{"formula": "SnScMg₂", "sg": "P4/mmm", "xc": "PET-OMat-S (machine-learned potential)", "remark": "without LO-TO splitting", "maximum zone-center phonon frequency (no LO-TO splitting) [1/cm]": 264}
{"formula": "Sc₃As₂S", "sg": "Immm", "case": "at 10 GPa", "xc": "PBEsol", "mean atomic volume [Å3/atom]": 17.3}